* pair of neutral Ne and S atoms in vacuum, lowest-energy state found, with respect to the isolated atoms: scalar-relativistic PBE0 (remark: not checked against measurements) interaction energy (0.8 Å apart) 87.10 eV, interaction energy (0.9 Å apart) 52.19 eV, interaction energy (1 Å apart) 32.20 eV, interaction energy (1.1 Å apart) 20.42 eV, interaction energy (1.2 Å apart) 13.31 eV, interaction energy (1.3 Å apart) 8.947 eV